Simulation summary

compound & system & theory & remark & d(Rh–C) at the transition state for the bond being cleaved [Å] & transition-state imaginary-mode wavenumber with immobile slab atoms, sign dropped [cm-1] & q$_{ads}$(TS), net Bader charge [e] & ZPE(TS) − ZPE(reactant state) [eV] \\
\hline
reaction Rh(MeCp)(chd)* → Rh(chd)* + (MeCp)* on Rh(111) precovered with 7.6 CO per nm² & 1.57 nm² cell, chd: 1,3-cyclohexadiene & rev-vdW-DF2 & the saddle is mainly another motion than the bond's breaking & 2.29 & 23 & 0.70 & -0.01 \\